Relaxed structures from a DFT study of Co substituting for Ru at the coincidence interface of RuAl(110) with Ta-terminated WC-type TaN(0001)

They can include metastable forms and reference structures, such as a clean host or a free molecule. Learned potentials proposed many of the starting structures, and made any amorphous part.

A periodic cell (Al72CoN60Ru71Ta80, net moment 0.3 μB), relaxed in r2SCAN with the first 64 atoms held:
284
Lattice="5.9655 8.4365 0 -11.931 8.4365 0 0.6049 -0.4314 24.0188" pbc="T T T"
Ru -0.198 3.877 0.05
Ru 2.674 3.873 0.046
Ru -9.371 7.977 0.029
Ru 2.785 8.096 0.05
Ru 5.657 8.091 0.046
Ru -6.388 12.195 0.029
Ru -3.021 3.96 0.136
Ru -6.536 7.944 0.085
Ru -0.039 8.178 0.136
Ru -3.553 12.163 0.085
Al -7.869 5.762 0.229
Al -4.887 9.981 0.229
Al 1.196 1.733 0.281
Al -4.742 5.963 0.293
Al 4.179 5.951 0.281
Al -1.648 6.105 0.28
Al -1.759 10.181 0.293
Al 1.334 10.323 0.28
Al -1.744 1.773 0.514
Al 1.239 5.992 0.514
Al -7.832 10.123 0.498
Al -4.849 14.341 0.498
N -7.121 5.087 20.329
N -4.138 9.305 20.329
N 0.288 2.91 20.411
N 2.993 4.179 20.408
N -2.124 4.574 20.388
N 0.577 5.854 20.417
N -4.454 6.329 20.361
N -9.497 6.762 20.38
N 3.271 7.128 20.411
N -1.829 7.568 20.38
N -6.803 8.029 20.374
N 5.976 8.397 20.408
N 0.858 8.792 20.388
N -9.223 9.69 20.395
N 3.56 10.072 20.417
N -1.472 10.547 20.361
N -6.514 10.981 20.38
N 1.154 11.786 20.38
N -3.82 12.247 20.374
N -6.24 13.908 20.395
Ta -5.48 4.962 21.841
Ta -7.744 6.663 21.811
Ta -5.074 7.925 21.828
Ta -2.498 9.18 21.841
Ta -4.761 10.881 21.811
Ta -2.091 12.143 21.828
Ta -0.699 1.495 21.908
Ta 2.005 2.802 21.868
Ta -3.192 3.158 21.86
Ta -0.463 4.375 21.855
Ta 2.284 5.713 21.908
Ta -2.798 6.119 21.855
Ta 4.987 7.02 21.868
Ta -0.21 7.376 21.86
Ta -10.173 8.265 21.854
Ta 2.52 8.593 21.855
Ta -7.499 9.578 21.879
Ta 0.185 10.337 21.855
Ta -7.19 12.484 21.854
Ta -4.517 13.796 21.879
Ru -2.602 7.623 24.012
Ru 0.381 11.841 24.012
Al -4.741 3.881 2.29
Ru -6.283 5.933 2.284
Ru -3.244 5.973 2.322
Al -10.755 8.017 2.336
Al -4.776 8.024 2.271
Al -1.759 8.1 2.291
Ru -6.264 10.117 2.337
Ru -3.3 10.152 2.284
Ru -0.26 10.191 2.321
Al -7.774 12.236 2.336
Al -1.794 12.241 2.27
Ru -3.281 14.336 2.336
Ru -0.244 1.739 2.413
Al -1.72 3.863 2.391
Al 1.211 3.88 2.358
Ru -0.289 5.99 2.386
Ru 2.738 5.957 2.412
Al -7.819 8.031 2.364
Al 1.263 8.08 2.392
Al 4.193 8.097 2.358
Ru -9.309 10.163 2.391
Ru 2.694 10.207 2.387
Al -4.834 12.249 2.363
Ru -6.325 14.382 2.392
Al -7.751 5.933 4.45
Al -4.772 5.943 4.437
Ru -9.262 8.045 4.444
Ru -6.255 8.038 4.414
Ru -3.276 8.053 4.416
Al -1.788 10.162 4.434
Ru -6.28 12.264 4.437
Ru -3.271 12.257 4.413
Ru -0.291 12.271 4.414
Al -1.775 1.745 4.515
Al 1.194 1.739 4.543
Ru 2.691 3.841 4.463
Ru -3.271 3.852 4.453
Ru -0.289 3.86 4.482
Al -1.784 5.962 4.505
Al 1.207 5.963 4.514
Al 4.174 5.957 4.541
Ru -0.288 8.07 4.455
Ru 2.695 8.078 4.483
Ru 5.676 8.061 4.463
Al -7.754 10.15 4.465
Al -4.77 10.151 4.452
Al 1.199 10.18 4.505
Al -4.769 14.368 4.465
Al -7.762 8.045 6.502
Al -4.782 8.041 6.534
Al -4.767 12.265 6.489
Al -1.793 12.26 6.53
Ru -0.294 1.748 6.623
Al -4.77 3.828 6.55
Al 1.204 3.849 6.57
Al -1.79 3.851 6.604
Ru -6.276 5.93 6.558
Ru -3.289 5.938 6.59
Ru -0.287 5.957 6.626
Ru 2.684 5.968 6.623
Al -1.787 8.043 6.554
Al -10.713 8.068 6.564
Al 1.193 8.071 6.607
Al 4.186 8.072 6.572
Ru -3.287 10.145 6.556
Ru -9.218 10.154 6.6
Ru -6.267 10.154 6.57
Ru -0.306 10.157 6.59
Ru 2.694 10.178 6.626
Al -7.745 12.287 6.554
Ru -6.233 14.397 6.587
Ru -3.275 14.389 6.578
Al -4.849 5.922 8.647
Ru -6.369 8.045 8.633
Co -9.188 8.051 8.611
Al -1.862 10.136 8.648
Ru -6.206 12.273 8.626
Ru -3.341 12.268 8.629
Al 1.276 1.741 8.66
Ru -3.306 3.833 8.744
Ru -0.265 3.869 8.723
Ru 2.695 3.871 8.674
Al -7.78 5.914 8.676
Al -1.8 5.918 8.748
Al 4.252 5.971 8.665
Ru -3.294 8.004 8.671
Ru -0.324 8.051 8.745
Ru 2.725 8.088 8.726
Ru 5.71 8.094 8.668
Al -4.789 10.118 8.673
Al 1.185 10.134 8.748
Al -7.744 10.191 8.691
Ru -0.301 12.223 8.668
Al -4.733 14.429 8.682
Al -1.76 1.772 8.761
Al 1.219 5.994 8.763
Al -4.861 8.011 10.508
Al -10.636 8.102 10.491
Al -1.861 12.228 10.512
Al -7.699 12.323 10.528
Al -1.763 3.857 10.743
Al -7.772 8.058 10.728
Al 1.218 8.079 10.741
Al -4.77 12.274 10.742
Al -4.891 3.649 10.787
Al 1.327 3.999 10.767
Al -1.914 7.868 10.786
Al 4.328 8.213 10.762
Ru -0.033 1.842 10.905
Ru -3.561 5.838 10.929
Ru 2.945 6.073 10.914
Ru -0.577 10.054 10.93
Ru -6.395 5.867 10.986
Ru -0.231 5.948 11.041
Ru -3.409 10.078 10.988
Ru -9.149 10.2 10.976
Ru -6.278 10.191 10.977
Ru 2.76 10.161 11.041
Ru -6.15 14.432 10.984
Ru -3.288 14.416 10.963
Ta -5.106 7.895 13.147
Ta -10.247 8.251 13.137
Ta -2.127 12.114 13.149
Ta -0.804 1.469 13.204
Ta 1.927 2.692 13.203
Ta -3.091 3.266 13.209
Ta -0.411 4.424 13.205
Ta -5.355 4.972 13.22
Ta 2.181 5.685 13.21
Ta -2.685 6.225 13.206
Ta -7.784 6.585 13.178
Ta 4.904 6.91 13.206
Ta -0.108 7.482 13.209
Ta 2.571 8.643 13.204
Ta -2.372 9.19 13.221
Ta -7.541 9.562 13.174
Ta 0.298 10.444 13.207
Ta -4.802 10.804 13.18
Ta -7.26 12.473 13.15
Ta -4.555 13.779 13.174
N -7.108 5.081 14.646
N -6.833 8.013 14.634
N 5.947 8.387 14.645
N -4.125 9.299 14.647
N -9.255 9.666 14.642
N -6.549 10.938 14.635
N -3.851 12.232 14.637
N -6.271 13.886 14.645
N -3.567 15.158 14.633
N 0.262 2.882 14.676
N -4.734 3.391 14.708
N 2.964 4.169 14.65
N -2.068 4.628 14.69
N 0.557 5.869 14.682
N -4.413 6.34 14.654
N 3.244 7.101 14.678
N -1.751 7.608 14.709
N 0.915 8.847 14.69
N 3.54 10.087 14.681
N -1.431 10.558 14.655
Ta -0.705 1.501 16.095
Ta 1.981 2.775 16.084
Ta -3.07 3.216 16.1
Ta -0.399 4.461 16.099
Ta -5.443 4.926 16.085
Ta 2.277 5.72 16.097
Ta -2.76 6.183 16.093
Ta -7.836 6.609 16.062
Ta 4.964 6.993 16.085
Ta -0.087 7.434 16.101
Ta -5.143 7.881 16.054
Ta -10.243 8.265 16.058
Ta 2.584 8.679 16.099
Ta -2.46 9.144 16.086
Ta -7.547 9.545 16.067
Ta 0.222 10.401 16.093
Ta -4.853 10.827 16.063
Ta -2.161 12.1 16.054
Ta -7.26 12.483 16.061
Ta -4.564 13.764 16.067
N 0.295 2.91 17.54
N 2.986 4.185 17.531
N -2.083 4.613 17.537
N -7.141 5.062 17.503
N 0.597 5.867 17.542
N -4.457 6.33 17.514
N -9.535 6.738 17.508
N 3.278 7.128 17.54
N -1.779 7.579 17.531
N -6.838 8.018 17.504
N 5.969 8.403 17.53
N 0.899 8.831 17.537
N -4.158 9.28 17.503
N -9.237 9.676 17.519
N 3.581 10.085 17.541
N -1.474 10.548 17.514
N -6.552 10.956 17.509
N 1.204 11.797 17.53
N -3.855 12.236 17.504
N -6.254 13.895 17.52
Ta -7.831 6.616 18.939
Ta -5.145 7.881 18.942
Ta -4.848 10.834 18.939
Ta -2.162 12.099 18.942
Ta -0.701 1.505 18.995
Ta 1.992 2.781 18.974
Ta -3.088 3.194 18.977
Ta -0.405 4.459 18.982
Ta -5.451 4.919 18.953
Ta 2.282 5.723 18.995
Ta -2.78 6.162 18.966
Ta 4.975 7 18.975
Ta -0.105 7.412 18.977
Ta -10.228 8.283 18.962
Ta 2.578 8.678 18.982
Ta -2.468 9.137 18.953
Ta -7.534 9.562 18.966
Ta 0.203 10.38 18.966
Ta -7.246 12.501 18.963
Ta -4.552 13.78 18.967

A periodic cell (Al72CoN60Ru71Ta80, net moment 0.1 μB), relaxed in r2SCAN with the first 64 atoms held:
284
Lattice="5.9655 8.4365 0 -11.931 8.4365 0 0.6049 -0.4314 24.0188" pbc="T T T"
Ru -0.198 3.877 0.05
Ru 2.674 3.873 0.046
Ru -9.371 7.977 0.029
Ru 2.785 8.096 0.05
Ru 5.657 8.091 0.046
Ru -6.388 12.195 0.029
Ru -3.021 3.96 0.136
Ru -6.536 7.944 0.085
Ru -0.039 8.178 0.136
Ru -3.553 12.163 0.085
Al -7.869 5.762 0.229
Al -4.887 9.981 0.229
Al 1.196 1.733 0.281
Al -4.742 5.963 0.293
Al 4.179 5.951 0.281
Al -1.648 6.105 0.28
Al -1.759 10.181 0.293
Al 1.334 10.323 0.28
Al -1.744 1.773 0.514
Al 1.239 5.992 0.514
Al -7.832 10.123 0.498
Al -4.849 14.341 0.498
N -7.121 5.087 20.329
N -4.138 9.305 20.329
N 0.288 2.91 20.411
N 2.993 4.179 20.408
N -2.124 4.574 20.388
N 0.577 5.854 20.417
N -4.454 6.329 20.361
N -9.497 6.762 20.38
N 3.271 7.128 20.411
N -1.829 7.568 20.38
N -6.803 8.029 20.374
N 5.976 8.397 20.408
N 0.858 8.792 20.388
N -9.223 9.69 20.395
N 3.56 10.072 20.417
N -1.472 10.547 20.361
N -6.514 10.981 20.38
N 1.154 11.786 20.38
N -3.82 12.247 20.374
N -6.24 13.908 20.395
Ta -5.48 4.962 21.841
Ta -7.744 6.663 21.811
Ta -5.074 7.925 21.828
Ta -2.498 9.18 21.841
Ta -4.761 10.881 21.811
Ta -2.091 12.143 21.828
Ta -0.699 1.495 21.908
Ta 2.005 2.802 21.868
Ta -3.192 3.158 21.86
Ta -0.463 4.375 21.855
Ta 2.284 5.713 21.908
Ta -2.798 6.119 21.855
Ta 4.987 7.02 21.868
Ta -0.21 7.376 21.86
Ta -10.173 8.265 21.854
Ta 2.52 8.593 21.855
Ta -7.499 9.578 21.879
Ta 0.185 10.337 21.855
Ta -7.19 12.484 21.854
Ta -4.517 13.796 21.879
Ru -2.602 7.623 24.012
Ru 0.381 11.841 24.012
Al -4.74 3.882 2.291
Ru -6.281 5.934 2.283
Ru -3.242 5.974 2.322
Al -10.753 8.017 2.337
Al -4.776 8.024 2.271
Al -1.756 8.101 2.29
Ru -6.262 10.117 2.337
Ru -3.299 10.152 2.284
Ru -0.259 10.192 2.321
Al -7.771 12.236 2.335
Al -1.791 12.242 2.271
Ru -3.279 14.336 2.337
Ru -0.242 1.739 2.412
Al -1.719 3.863 2.39
Al 1.212 3.88 2.357
Ru -0.288 5.99 2.387
Ru 2.739 5.959 2.411
Al -7.814 8.031 2.365
Al 1.264 8.082 2.391
Al 4.195 8.098 2.359
Ru -9.307 10.163 2.393
Ru 2.696 10.208 2.386
Al -4.833 12.249 2.364
Ru -6.324 14.382 2.393
Al -4.768 5.945 4.436
Ru -9.257 8.046 4.441
Ru -6.25 8.039 4.419
Ru -3.272 8.055 4.414
Al -1.783 10.164 4.435
Ru -6.277 12.263 4.439
Ru -3.268 12.257 4.412
Ru -0.287 12.274 4.415
Al -1.773 1.746 4.514
Al 1.197 1.74 4.542
Ru 2.695 3.844 4.462
Ru -3.267 3.853 4.453
Ru -0.286 3.861 4.481
Al -7.747 5.933 4.45
Al -1.782 5.963 4.505
Al 1.209 5.965 4.514
Al 4.178 5.958 4.54
Ru -0.286 8.071 4.455
Ru 2.697 8.079 4.483
Ru 5.68 8.062 4.464
Al -7.749 10.15 4.465
Al -4.768 10.152 4.452
Al 1.201 10.182 4.504
Al -4.765 14.368 4.466
Al -4.769 3.832 6.55
Al -7.736 8.048 6.507
Al -4.779 8.042 6.538
Al -4.768 12.262 6.489
Al -1.782 12.26 6.528
Ru -0.293 1.751 6.623
Al -1.786 3.855 6.604
Al 1.204 3.853 6.569
Ru -6.268 5.949 6.57
Ru -3.288 5.942 6.59
Ru -0.285 5.961 6.626
Ru 2.689 5.969 6.623
Al -1.786 8.045 6.553
Al -10.711 8.071 6.56
Al 1.196 8.072 6.607
Al 4.188 8.074 6.573
Ru -6.259 10.137 6.581
Ru -3.285 10.145 6.556
Ru -9.209 10.176 6.588
Ru -0.301 10.158 6.59
Ru 2.697 10.182 6.626
Al -7.733 12.288 6.556
Ru -6.231 14.396 6.585
Ru -3.266 14.373 6.569
Al -4.848 5.931 8.641
Co -6.314 8.048 8.607
Ru -9.137 8.055 8.638
Al -1.858 10.137 8.646
Ru -6.198 12.268 8.635
Ru -3.332 12.264 8.619
Al 1.278 1.749 8.664
Ru -3.302 3.836 8.74
Ru -0.261 3.871 8.726
Ru 2.701 3.877 8.668
Al -7.744 5.918 8.677
Al -1.799 5.921 8.745
Al 4.256 5.971 8.665
Ru -3.313 8.007 8.668
Ru -0.327 8.052 8.744
Ru 2.723 8.09 8.727
Ru 5.693 8.096 8.671
Al -4.791 10.113 8.668
Al 1.187 10.136 8.747
Al -7.71 10.185 8.691
Ru -0.295 12.23 8.673
Al -4.735 14.422 8.688
Al -1.759 1.775 8.762
Al 1.221 5.996 8.763
Al -4.895 8.013 10.476
Al -10.67 8.101 10.526
Al -1.863 12.23 10.511
Al -7.704 12.321 10.529
Al -1.77 3.865 10.742
Al -7.708 8.058 10.722
Al 1.214 8.081 10.741
Al -4.743 12.279 10.741
Al -4.878 3.648 10.785
Al 1.34 3.999 10.768
Al -1.914 7.87 10.782
Al 4.328 8.215 10.766
Ru -0.034 1.858 10.914
Ru -3.563 5.851 10.917
Ru 2.946 6.078 10.915
Ru -0.576 10.058 10.927
Ru -6.373 5.863 10.976
Ru -0.229 5.948 11.04
Ru -3.409 10.067 10.98
Ru -9.132 10.194 10.988
Ru -6.261 10.197 10.967
Ru 2.761 10.161 11.041
Ru -6.153 14.418 10.99
Ru -3.271 14.421 10.977
Ta -5.114 7.896 13.135
Ta -2.135 12.11 13.148
Ta -0.804 1.468 13.209
Ta 1.921 2.691 13.207
Ta -3.093 3.265 13.209
Ta -0.413 4.422 13.204
Ta -5.362 4.971 13.216
Ta 2.179 5.685 13.21
Ta -2.688 6.223 13.201
Ta -7.79 6.591 13.178
Ta 4.903 6.91 13.209
Ta -0.109 7.481 13.208
Ta -10.248 8.253 13.151
Ta 2.57 8.642 13.204
Ta -2.378 9.188 13.217
Ta -7.545 9.557 13.174
Ta 0.294 10.443 13.205
Ta -4.808 10.805 13.18
Ta -7.266 12.471 13.151
Ta -4.56 13.778 13.175
N -7.112 5.08 14.644
N -4.418 6.34 14.648
N -6.836 8.014 14.635
N -4.129 9.297 14.643
N -9.257 9.667 14.646
N -6.552 10.938 14.636
N -3.854 12.231 14.637
N -6.274 13.885 14.647
N -3.569 15.156 14.637
N 0.26 2.881 14.678
N -4.737 3.39 14.707
N 2.962 4.169 14.651
N -2.07 4.628 14.689
N 0.555 5.869 14.682
N 3.242 7.1 14.679
N -1.754 7.607 14.705
N 5.944 8.387 14.651
N 0.912 8.847 14.689
N 3.537 10.087 14.682
N -1.435 10.557 14.652
Ta -0.708 1.501 16.097
Ta 1.979 2.774 16.086
Ta -3.073 3.216 16.1
Ta -0.401 4.461 16.099
Ta -5.445 4.926 16.083
Ta 2.275 5.719 16.098
Ta -2.763 6.182 16.09
Ta -7.838 6.608 16.062
Ta 4.962 6.993 16.087
Ta -0.09 7.434 16.099
Ta -5.145 7.88 16.05
Ta -10.244 8.264 16.062
Ta 2.582 8.679 16.099
Ta -2.462 9.143 16.083
Ta -7.549 9.545 16.067
Ta 0.22 10.4 16.091
Ta -4.855 10.826 16.062
Ta -2.163 12.099 16.053
Ta -7.262 12.483 16.062
Ta -4.566 13.763 16.068
N 0.293 2.91 17.54
N 2.985 4.185 17.532
N -2.085 4.613 17.536
N -7.142 5.061 17.502
N 0.596 5.867 17.542
N -4.458 6.329 17.512
N 3.276 7.128 17.541
N -1.781 7.578 17.529
N -6.839 8.017 17.503
N 5.967 8.403 17.532
N 0.898 8.831 17.536
N -4.16 9.279 17.502
N -9.238 9.676 17.52
N 3.579 10.085 17.542
N -1.475 10.547 17.513
N -6.553 10.956 17.51
N 1.202 11.797 17.53
N -3.857 12.235 17.504
N -6.255 13.894 17.521
N -3.57 15.174 17.51
Ta -7.832 6.616 18.939
Ta -5.145 7.881 18.941
Ta -4.849 10.834 18.939
Ta -2.163 12.099 18.941
Ta -0.702 1.505 18.995
Ta 1.991 2.781 18.975
Ta -3.089 3.194 18.976
Ta -0.406 4.459 18.982
Ta -5.452 4.919 18.952
Ta 2.281 5.724 18.995
Ta -2.78 6.162 18.965
Ta 4.974 6.999 18.975
Ta -0.106 7.412 18.976
Ta -10.229 8.283 18.963
Ta 2.577 8.678 18.982
Ta -2.469 9.137 18.952
Ta -7.535 9.562 18.967
Ta 0.202 10.38 18.965
Ta -7.246 12.501 18.963
Ta -4.552 13.78 18.967

A periodic cell (Al72CoN60Ru71Ta80), relaxed in r2SCAN with the first 64 atoms held:
284
Lattice="5.9655 8.4365 0 -11.931 8.4365 0 0.6049 -0.4314 24.0188" pbc="T T T"
Ru -0.198 3.877 0.05
Ru 2.674 3.873 0.046
Ru -9.371 7.977 0.029
Ru 2.785 8.096 0.05
Ru 5.657 8.091 0.046
Ru -6.388 12.195 0.029
Ru -3.021 3.96 0.136
Ru -6.536 7.944 0.085
Ru -0.039 8.178 0.136
Ru -3.553 12.163 0.085
Al -7.869 5.762 0.229
Al -4.887 9.981 0.229
Al 1.196 1.733 0.281
Al -4.742 5.963 0.293
Al 4.179 5.951 0.281
Al -1.648 6.105 0.28
Al -1.759 10.181 0.293
Al 1.334 10.323 0.28
Al -1.744 1.773 0.514
Al 1.239 5.992 0.514
Al -7.832 10.123 0.498
Al -4.849 14.341 0.498
N -7.121 5.087 20.329
N -4.138 9.305 20.329
N 0.288 2.91 20.411
N 2.993 4.179 20.408
N -2.124 4.574 20.388
N 0.577 5.854 20.417
N -4.454 6.329 20.361
N -9.497 6.762 20.38
N 3.271 7.128 20.411
N -1.829 7.568 20.38
N -6.803 8.029 20.374
N 5.976 8.397 20.408
N 0.858 8.792 20.388
N -9.223 9.69 20.395
N 3.56 10.072 20.417
N -1.472 10.547 20.361
N -6.514 10.981 20.38
N 1.154 11.786 20.38
N -3.82 12.247 20.374
N -6.24 13.908 20.395
Ta -5.48 4.962 21.841
Ta -7.744 6.663 21.811
Ta -5.074 7.925 21.828
Ta -2.498 9.18 21.841
Ta -4.761 10.881 21.811
Ta -2.091 12.143 21.828
Ta -0.699 1.495 21.908
Ta 2.005 2.802 21.868
Ta -3.192 3.158 21.86
Ta -0.463 4.375 21.855
Ta 2.284 5.713 21.908
Ta -2.798 6.119 21.855
Ta 4.987 7.02 21.868
Ta -0.21 7.376 21.86
Ta -10.173 8.265 21.854
Ta 2.52 8.593 21.855
Ta -7.499 9.578 21.879
Ta 0.185 10.337 21.855
Ta -7.19 12.484 21.854
Ta -4.517 13.796 21.879
Ru -2.602 7.623 24.012
Ru 0.381 11.841 24.012
Al -4.739 3.881 2.29
Ru -6.281 5.932 2.283
Ru -3.241 5.972 2.321
Al -10.755 8.017 2.336
Al -4.775 8.023 2.269
Al -1.756 8.1 2.29
Ru -6.263 10.117 2.337
Ru -3.3 10.151 2.283
Ru -0.259 10.192 2.321
Al -7.774 12.235 2.337
Al -1.793 12.242 2.27
Ru -3.281 14.336 2.337
Ru -0.243 1.739 2.412
Al -1.718 3.862 2.393
Al 1.212 3.879 2.36
Ru -0.287 5.989 2.387
Ru 2.739 5.956 2.412
Al -7.817 8.03 2.363
Al 1.264 8.08 2.392
Al 4.193 8.097 2.359
Ru -9.308 10.164 2.391
Ru 2.696 10.206 2.388
Al -4.834 12.249 2.364
Ru -6.326 14.381 2.393
Al -7.75 5.932 4.449
Al -4.766 5.943 4.433
Ru -9.26 8.047 4.44
Ru -6.252 8.037 4.412
Ru -3.271 8.052 4.412
Al -1.784 10.161 4.433
Ru -6.28 12.264 4.439
Ru -3.269 12.256 4.413
Ru -0.288 12.27 4.414
Al -1.772 1.744 4.517
Al 1.193 1.739 4.541
Ru 2.692 3.841 4.469
Ru -3.267 3.851 4.455
Ru -0.284 3.858 4.486
Al -1.78 5.96 4.506
Al 1.21 5.963 4.517
Al 4.172 5.957 4.543
Ru -0.286 8.069 4.453
Ru 2.696 8.075 4.485
Ru 5.676 8.06 4.462
Al -7.753 10.15 4.465
Al -4.768 10.151 4.45
Al 1.202 10.178 4.505
Al -4.769 14.368 4.465
Al -7.753 8.049 6.492
Al -4.769 8.041 6.528
Al -4.77 12.263 6.493
Al -1.787 12.258 6.532
Ru -0.289 1.751 6.629
Al -4.766 3.824 6.553
Al -1.783 3.85 6.606
Al 1.216 3.852 6.589
Ru -6.266 5.929 6.553
Ru -3.284 5.936 6.59
Ru 2.685 5.943 6.642
Ru -0.281 5.956 6.629
Al -1.783 8.041 6.55
Al -10.721 8.07 6.555
Al 1.199 8.064 6.604
Al 4.182 8.066 6.569
Ru -3.283 10.145 6.553
Ru -9.22 10.194 6.599
Ru -6.262 10.156 6.566
Ru -0.301 10.153 6.589
Ru 2.699 10.175 6.629
Al -7.751 12.288 6.566
Ru -6.239 14.391 6.585
Ru -3.275 14.373 6.566
Al -4.838 5.917 8.647
Ru -6.319 8.044 8.622
Ru -9.189 8.06 8.635
Al -1.856 10.136 8.646
Ru -6.234 12.271 8.629
Ru -3.344 12.261 8.627
Al 1.284 1.771 8.673
Ru -3.294 3.832 8.744
Ru -0.227 3.869 8.724
Co 2.705 3.876 8.66
Al -7.765 5.901 8.673
Al -1.789 5.913 8.748
Al 4.24 5.961 8.659
Ru -3.277 8.002 8.671
Ru -0.317 8.047 8.74
Ru 2.72 8.082 8.727
Ru 5.678 8.095 8.665
Al -4.782 10.121 8.672
Al 1.188 10.134 8.748
Al -7.739 10.205 8.683
Ru -0.297 12.221 8.672
Al -4.75 14.415 8.687
Al -1.758 1.776 8.764
Al 1.237 5.976 8.76
Al -4.845 8.013 10.511
Al -10.697 8.093 10.53
Al -1.864 12.23 10.512
Al -7.743 12.311 10.5
Al -1.759 3.855 10.738
Al 1.355 3.979 10.73
Al -7.739 8.057 10.741
Al 1.215 8.075 10.742
Al -4.766 12.274 10.738
Al -4.884 3.646 10.786
Al -1.896 7.86 10.788
Al 4.315 8.203 10.763
Ru -0.039 1.851 10.91
Ru -3.555 5.836 10.93
Ru 2.929 6.048 10.894
Ru -0.574 10.054 10.929
Ru -6.385 5.859 10.989
Ru -0.209 5.93 11.038
Ru -3.405 10.078 10.988
Ru -9.146 10.207 10.969
Ru -6.275 10.2 10.971
Ru 2.76 10.157 11.042
Ru -6.173 14.406 10.98
Ru -3.289 14.416 10.979
Ta -5.111 7.896 13.148
Ta -2.126 12.113 13.149
Ta -7.267 12.471 13.137
Ta -0.803 1.468 13.209
Ta 1.92 2.697 13.204
Ta -3.091 3.264 13.209
Ta -0.41 4.426 13.202
Ta -5.356 4.971 13.22
Ta 2.178 5.688 13.206
Ta -2.685 6.225 13.206
Ta -7.787 6.587 13.179
Ta 4.906 6.911 13.206
Ta -0.109 7.484 13.209
Ta -10.247 8.255 13.15
Ta 2.57 8.644 13.205
Ta -2.374 9.189 13.22
Ta -7.544 9.562 13.174
Ta 0.297 10.443 13.207
Ta -4.807 10.804 13.177
Ta -4.562 13.78 13.173
N 2.962 4.17 14.647
N -7.109 5.081 14.646
N -6.835 8.015 14.636
N -4.126 9.299 14.645
N -9.257 9.669 14.643
N -6.552 10.94 14.632
N -3.852 12.232 14.635
N -6.275 13.885 14.642
N -3.568 15.158 14.635
N 0.261 2.882 14.677
N -4.735 3.39 14.708
N -2.069 4.629 14.69
N 0.556 5.87 14.681
N -4.415 6.34 14.653
N 3.243 7.101 14.677
N -1.752 7.609 14.709
N 5.946 8.388 14.65
N 0.914 8.847 14.69
N 3.538 10.088 14.682
N -1.433 10.558 14.654
Ta -0.707 1.501 16.097
Ta 1.98 2.775 16.084
Ta -3.071 3.216 16.1
Ta -0.4 4.461 16.099
Ta -5.444 4.926 16.085
Ta 2.276 5.72 16.096
Ta -2.761 6.183 16.092
Ta -7.837 6.609 16.062
Ta 4.962 6.993 16.085
Ta -0.088 7.434 16.1
Ta -5.145 7.881 16.053
Ta -10.244 8.265 16.061
Ta 2.583 8.679 16.099
Ta -2.461 9.145 16.085
Ta -7.548 9.546 16.067
Ta 0.221 10.401 16.093
Ta -4.855 10.828 16.061
Ta -2.162 12.1 16.053
Ta -7.261 12.483 16.058
Ta -4.566 13.764 16.066
N 0.294 2.91 17.54
N 2.985 4.185 17.53
N -2.084 4.613 17.537
N -7.142 5.062 17.503
N 0.597 5.867 17.541
N -4.457 6.33 17.514
N 3.277 7.128 17.54
N -1.78 7.579 17.53
N -6.839 8.018 17.504
N 5.968 8.403 17.531
N 0.899 8.831 17.537
N -4.159 9.28 17.502
N -9.238 9.677 17.52
N 3.58 10.085 17.542
N -1.475 10.548 17.514
N -6.553 10.957 17.508
N 1.203 11.797 17.53
N -3.856 12.236 17.504
N -6.255 13.895 17.519
N -3.57 15.174 17.509
Ta -7.832 6.616 18.939
Ta -5.145 7.881 18.942
Ta -4.849 10.834 18.938
Ta -2.162 12.099 18.942
Ta -0.701 1.505 18.995
Ta 1.992 2.781 18.975
Ta -3.088 3.194 18.977
Ta -0.405 4.46 18.982
Ta -5.451 4.919 18.953
Ta 2.282 5.724 18.995
Ta -2.78 6.162 18.966
Ta 4.974 6.999 18.975
Ta -0.106 7.412 18.977
Ta -10.229 8.283 18.963
Ta 2.577 8.678 18.982
Ta -2.469 9.137 18.953
Ta -7.535 9.562 18.966
Ta 0.203 10.381 18.966
Ta -7.246 12.501 18.962
Ta -4.552 13.78 18.966
